Ti2Co (I4/mmm), -1.2% uniaxial strain along [110]
functional: LDA (VWN)
average DOS within approximately ±0.2 eV of the Fermi level: 0.931 states/eV per atom
mean magnitude of the group velocity on the Fermi surface: 2.593 10⁵ m/s
largest atomic spin magnetic moment: 0.000 Bohr magnetons